DFT results

tetragonal GaTaV2 (space group #123) by DFT (r2SCAN) => total magnetic moment per atom 0.00 μ_B/atom
trigonal Cs3Cu2F9Rb (space group #164) by DFT (r2SCAN) => total magnetic moment per atom 0.00 μ_B/atom
tetragonal Ge4MnSr2Zn3 (space group #115) by DFT (r2SCAN) => total magnetic moment per atom 0.00 μ_B/atom
rhombohedral BiCu3F12K2 (space group #166) by DFT (r2SCAN) => total magnetic moment per atom 0.22 μ_B/atom